Simulation summary

Formula	Symmetry	Case	Functional	(S²σ/τ)_max at T = 300 K [×10¹⁰ W/(m K² s)]	(S²σ/τ)_max at T = 600 K [×10¹⁰ W/(m K² s)]	(S²σ/τ)_max at T = 900 K [×10¹⁰ W/(m K² s)]
SrP	P-62m, no. 189	conduction electrons	HSE06 + spin-orbit coupling	9.8	33	62